Calculated properties

BiGaS₅Ti in Pna2₁, orthorhombic / r2SCAN+rVV10 / density 4.62 g/cm³ / energy above competing phases 63 meV/atom / cohesive energy 4.14 eV/atom
Au₈Ti in I4/mmm, tetragonal / r²SCAN / volume 17.4 Å³ per atom
F₉NO₃₃S₈Zr₆ in P1, triclinic / r²SCAN / volume 22.0 Å³ per atom
Ag₄CsKSeTe₂ in C2/m, monoclinic / HSE / calculated least direct gap 0.62 eV / calculated band gap with spin-orbit coupling 0.56 eV
BiFe₃O₆ in P2₁2₁2₁, orthorhombic / r2SCAN+U+rVV10 / density 6.69 g/cm³ / energy above competing phases 108 meV/atom
tellurium trioxide in P4₁2₁2, tetragonal, (111) surface plane / r²SCAN / surface energy 0.04 J/m²
NbO₅Y₂ in P-1, triclinic / r²SCAN / formation energy -3.52 eV per atom
BCoTa in P-62m, hexagonal / r²SCAN / shear modulus 177.1 GPa / Young's modulus 440 GPa
Ag₃LaSb₂ in P2/c, monoclinic / r2SCAN+rVV10 / density 8.33 g/cm³ / energy above competing phases 72 meV/atom / cohesive energy 3.72 eV/atom
AuPd₃V₂ in Cm, monoclinic / r²SCAN / formation energy -0.29 eV per atom
Bi6RuO12 in P-1, (20-1) surface / r²SCAN / surface energy 0.45 J/m²
Co₇Fe₆Ni₁₀O₄₀Si₇ in Cm, monoclinic / HSE / calculated band gap 2.28 eV